BaIr$_4$Ge$_6$ [I$\bar{4}$2m, #121]; r2SCAN; C$_{abs}$/V of a small sphere in water (400–700 nm) 8.1 μm²/μm³; C$_{abs}$/V of a small sphere in water (700–1350 nm) 3.5 μm²/μm³